DFT results

compound; space group; system; theory; remark; work function [eV]
rhombohedral Ti-Pd-Cu-Zn compound Ti₂PdCu₂Zn₂; R-3m, rhombohedral; (10-11) surface plane, t_film = 10.8 Å; r²SCAN; doubtful; 3.69
rhombohedral silver tin antimonide (AgSn₂Sb); R-3m, rhombohedral; (11-20) surface plane, t_film = 8.4 Å; r2SCAN+SOC; -; 4.29